Calculated properties

antipolar orthorhombic (Pbca) Hf0.5Zr0.5O2 with Ce on 12.5% of the cation sites, clamped to the polar phase's (111) plane at 0% biaxial strain, in its own lowest orientation, one quasi-random Hf14Zr14Ce4O64 cell; r²SCAN (remark: not checked against measurements); film energy relative to the polar orthorhombic phase (Pca2_1) film -2.3 meV per formula unit